Computed values

a bilayer of GaSe-type GaInS2 (S-In-Ga-S from the bottom) on PtSe2 midway between AbC AccA and AbC BaaB stacking (stacking sequence read from the bottom up, capital letters denote anions, lattice-matched by strain) was studied in rev-vdW-DF2 (remark: not checked against measurements), where its potential step (top vacuum minus bottom vacuum) equals 359.4 mV.
Within hybrid DFT (HSE06), Al_Si-B_C in 4H-SiC [P6_3mc, no. 186] (lowest-energy configuration for each charge state) (remark: not checked against measurements) is found to have a relaxation volume in charge state -1 with the Fermi level at the valence band maximum of 8.4 Å³, a relaxation volume of the defect with charge -1, electron chemical potential at the CBM of 8.0 Å³, a dΔE_f/dε for (001) in-plane biaxial strain (positive in tension), q = -1, εF = 0 at the VBM of -160 meV/%, a lowest slope of formation energy vs. tensile strain among defect orientations, uniaxial stress along [100], charge -1, Fermi level at the valence band maximum of -106 meV/% and a formation energy change per unit tensile strain under [100] uniaxial stress, highest value over orientations, q = -1, EF at the valence band maximum of -42 meV/%.